RbBS2 in R-3c / the study of doping limits (r2SCAN+rVV10, against HSE06's band edges) / depth of the n-type pinning level below the bottom of the conduction band 0.86 eV
lithium praseodymium oxide (LiPrO$_2$) in P2$_1$/c, monoclinic / the study of doping limits (r2SCAN, against HSE06's band edges) / depth of the n-type pinning level below the bottom of the conduction band 0.23 eV
Ba3Sn2S7 in P21/c / the study of doping limits (r2SCAN+rVV10, against HSE06's band edges) / depth of the n-type pinning level below the bottom of the conduction band 0.92 eV
copper indium selenide (CuIn$_5$Se$_8$) in P$\bar{4}$2m, tetragonal / the study of doping limits (r2SCAN+rVV10, against HSE06's band edges) / depth of the n-type pinning level below the bottom of the conduction band -0.169 eV / p-type doping limit relative to the valence band maximum 0.58 eV
ZnAlAsS in R3m, rhombohedral / the study of doping limits (r2SCAN, against HSE06's band edges) / depth of the n-type pinning level below the bottom of the conduction band 0.57 eV / p-type doping limit relative to the valence band maximum 0.31 eV / higher of the two doping limits, each measured into the gap from its band edge 0.57 eV
lead magnesium oxide (PbMgO$_3$) in R3c, rhombohedral / the study of doping limits (r2SCAN, against HSE06's band edges) / depth of the n-type pinning level below the bottom of the conduction band -0.93 eV / p-type doping limit relative to the valence band maximum 1.65 eV
orthorhombic barium digermanide / the study of doping limits (r2SCAN, against HSE06's band edges) / depth of the n-type pinning level below the bottom of the conduction band -0.56 eV / p-type doping limit relative to the valence band maximum -0.30 eV / doping limit (lesser of n-type and p-type) -0.56 eV
calcium scandium oxide in Cmcm, orthorhombic / the study of doping limits (r2SCAN, against HSE06's band edges) / depth of the n-type pinning level below the bottom of the conduction band -0.82 eV / p-type doping limit relative to the valence band maximum 1.19 eV